sodium nitrite (NaNO2) (Imm2, #44), (010) biaxial strain, ε = -1% / r²SCAN (remark: doubtful) / me* 2.58 mₑ
cubic rubidium sulfide / PBE+D4 / me* 0.34 mₑ
Al2GaP2Sb (Cm, #8) / PBEsol+D3 / me* 0.34 mₑ
tetragonal silicon disulfide (I-42d, #122) / GGA-PBEsol / me* 0.49 mₑ
KNbO2 (P63/mmc) / WC / me* 0.67 mₑ
gallium phosphide (GaP), (001) biaxial strain, ε = -1.5% / rSCAN / me* 0.31 mₑ [observed: GaP (F-43m): electron mass = 0.25 m_e (n-type, cyclotron mass, B along [100], pulsed-field cyclotron resonance)]
zinc silicon nitride (ZnSiN2) (P3m1, #156), (0001) biaxial strain, ε = -2% / PBEsol+U / me* 0.28 mₑ
AlBaGeH (P3m1, #156) / r²SCAN / me* 0.46 mₑ